Simulation summary

Calculations on the (001) surface of anatase TiO₂, initially bare, after O→S exchange of 0.8 per square nanometre (lateral cell area of 1.28 nm²) with r2SCAN+rVV10 (remark: from a provisional projection; the starting surface has a lower form) yield a bond-averaged S-Ti ICOHP for added S atoms with Ti coordination number 2 of -3.86 eV and a mean S-Ti bond order (ICOBI) for added S bonded to 2 Ti of 0.93.